Compound; Case; Method; Remark; Thermodynamically stable charge state over the entire 4H-SiC band gap [e]
Si vacancy with added 4 H near the interface of SiO2 on the polar faces of 4H-SiC; 0.7 Å into the 4H-SiC from its (0001) silicon-face interface with SiO2 (interface 1); r²SCAN; "one site in one model; shallow levels aren't counted"; 0.00